Task: estimate the r2SCAN meta-GGA result for triclinic Li8NbO6 (P-1).
Answer: rms displacement along one axis at 0 K (Li) 0.081 Å, rms displacement along one axis at 0 K (Nb) 0.033 Å and rms displacement along one axis at 0 K (O) 0.057 Å

Task: estimate the r2SCAN+rVV10 result for BiInSe3 (R3m).
Answer: rms displacement along one axis at 0 K (Bi) 0.037 Å, rms displacement along one axis at 0 K (In) 0.045 Å and rms displacement along one axis at 0 K (Se) 0.046 Å

Task: estimate the r2SCAN meta-GGA result for Lu3CuO6 (P-1).
Answer: rms displacement along one axis at 0 K (Lu) 0.030 Å, rms displacement along one axis at 0 K (Cu) 0.035 Å and rms displacement along one axis at 0 K (O) 0.053 Å

Q: What does r2SCAN+rVV10 give for Rb3TaS4 (Pnma)?
A: The rms displacement along one axis at 0 K (Rb) is 0.057 Å, the rms displacement along one axis at 0 K (Ta) is 0.037 Å and the rms displacement along one axis at 0 K (S) is 0.063 Å.

Q: What does r2SCAN+U give for Ba2U2O7 (Imma)?
A: The rms displacement along one axis at 0 K (Ba) is 0.040 Å, the rms displacement along one axis at 0 K (U) is 0.026 Å and the rms displacement along one axis at 0 K (O) is 0.063 Å.

Task: estimate the r2SCAN meta-GGA result for monoclinic Cs4IrO4 (C2/m).
Answer: rms displacement along one axis at 0 K (Cs) 0.046 Å, rms displacement along one axis at 0 K (Ir) 0.034 Å and rms displacement along one axis at 0 K (O) 0.070 Å

Q: What does r2SCAN meta-GGA give for L12 Ni3Sn?
A: The rms displacement along one axis at 0 K (Ni) is 0.042 Å and the rms displacement along one axis at 0 K (Sn) is 0.032 Å.

Task: estimate the r2SCAN+U result for triclinic Ba2MoNdO6 (P-1).
Answer: rms displacement along one axis at 0 K (Ba) 0.039 Å, rms displacement along one axis at 0 K (Nd) 0.031 Å, rms displacement along one axis at 0 K (Mo) 0.031 Å and rms displacement along one axis at 0 K (O) 0.066 Å

Q: What does r2SCAN meta-GGA give for η-AuSn4 (Ccce)?
A: The rms displacement along one axis at 0 K (Au) is 0.040 Å and the rms displacement along one axis at 0 K (Sn) is 0.046 Å.

Q: What does r2SCAN meta-GGA give for Cu3SbSe3 (Pnma)?
A: The rms displacement along one axis at 0 K (Cu) is 0.058 Å, the rms displacement along one axis at 0 K (Sb) is 0.043 Å and the rms displacement along one axis at 0 K (Se) is 0.045 Å.

Task: estimate the r2SCAN meta-GGA result for orthorhombic B3V2 (Cmcm).
Answer: rms displacement along one axis at 0 K (V) 0.034 Å and rms displacement along one axis at 0 K (B) 0.051 Å

Q: What does r2SCAN+U give for NiAuF6 (R-3)?
A: The rms displacement along one axis at 0 K (Ni) is 0.041 Å, the rms displacement along one axis at 0 K (Au) is 0.030 Å and the rms displacement along one axis at 0 K (F) is 0.064 Å.